Crystal & Case & Method & Remark & Result \\
\hline
the reaction Al(N(CH3)2)(hfac)* → Al(hfac)* + N(CH3)2* on Al-terminated θ-CuAl2(001) & hfac: hexafluoroacetylacetonate & rev-vdW-DF2 & the barrier may be far too high, as the path may not begin at the reactant's lowest pose & Al-N bond length in the transition state (breaking bond) 3.20 Å; abs(ν$_{imag}$) at the TS, rigid slab 59 1/cm; net QTAIM charge on the adsorbate in the transition state -2.11 e; zero-point energy correction to the forward activation energy -0.06 eV \\
the reaction Al(N(CH3)2)(C2H5)* → Al(C2H5)* + N(CH3)2* on Al-terminated Al3Ta(110) & - & rev-vdW-DF2 & - & Al-N bond length in the transition state (breaking bond) 2.98 Å; abs(ν$_{imag}$) at the TS, rigid slab 152 1/cm; net QTAIM charge on the adsorbate in the transition state -0.56 e; zero-point energy correction to the forward activation energy -0.04 eV \\
the reaction Al(N(CH3)2)3Cl* → Al(N(CH3)2)2Cl* + N(CH3)2* on Al-terminated RuAl(100) & - & rev-vdW-DF2 & - & Al-N bond length in the transition state (breaking bond) 2.93 Å; abs(ν$_{imag}$) at the TS, rigid slab 34 1/cm; net QTAIM charge on the adsorbate in the transition state -1.54 e; zero-point energy correction to the forward activation energy -0.07 eV \\
amidinate ligand loss Al(Me-amd)(CH$_3$)$_2$* → Al(CH$_3$)$_2$* + Me-amd* on mixed Al/Ir-terminated IrAl(110) & Me-amd: N,N'-dimethylacetamidinate & rev-vdW-DF2 & - & Al-N bond length in the transition state (breaking bond) 3.52 Å; abs(ν$_{imag}$) at the TS, rigid slab 17 1/cm; net QTAIM charge on the adsorbate in the transition state 0.04 e; zero-point energy correction to the forward activation energy -0.06 eV \\
the reaction Al(N(CH3)2)2* → Al(N(CH3)2)* + N(CH3)2* on Al-terminated Al3Ti(110) & - & rev-vdW-DF2 & - & Al-N bond length in the transition state (breaking bond) 3.14 Å; abs(ν$_{imag}$) at the TS, rigid slab 156 1/cm; net QTAIM charge on the adsorbate in the transition state -1.27 e; zero-point energy correction to the forward activation energy -0.06 eV \\
the reaction Al(N(CH3)2)3Cl* → Al(N(CH3)2)2Cl* + N(CH3)2* on Al/Rh-terminated RhAl(110) & - & rev-vdW-DF2 & the barrier may be too low, as DFT didn't follow the whole path & Al-N bond length in the transition state (breaking bond) 2.55 Å; abs(ν$_{imag}$) at the TS, rigid slab 51 1/cm; net QTAIM charge on the adsorbate in the transition state -0.95 e; zero-point energy correction to the forward activation energy -0.06 eV \\
the reaction Al(Me-amd)* → Al* + Me-amd* on Al/Ni-terminated NiAl(110) & Me-amd: N,N'-dimethylacetamidinate & rev-vdW-DF2 & the saddle has no imaginary mode on a rigid slab; DFT didn't follow the whole path & Al-N bond length in the transition state (breaking bond) 3.30 Å; net QTAIM charge on the adsorbate in the transition state -0.28 e; zero-point energy correction to the forward activation energy 0.00 eV \\
the reaction AlH(Me-amd)* → AlH* + Me-amd* on Ir(111) & Me-amd: N,N'-dimethylacetamidinate & rev-vdW-DF2 & - & Al-N bond length in the transition state (breaking bond) 2.58 Å; abs(ν$_{imag}$) at the TS, rigid slab 140 1/cm; net QTAIM charge on the adsorbate in the transition state 1.03 e; zero-point energy correction to the forward activation energy 0.01 eV \\
the reaction Al(N(CH3)2)* + H* → Al* + HN(CH3)2* on Al/Sc-terminated Al3Sc(111) & - & rev-vdW-DF2 & the saddle is only one stage's, and another may be higher; a lower path, on which other bonds change too, may exist; DFT didn't follow the whole path & Al-N bond length in the transition state (breaking bond) 1.90 Å; d(N–H) at the transition state for the incipient bond 1.55 Å; abs(ν$_{imag}$) at the TS, rigid slab 1187 1/cm; zero-point energy correction to the forward activation energy -0.04 eV \\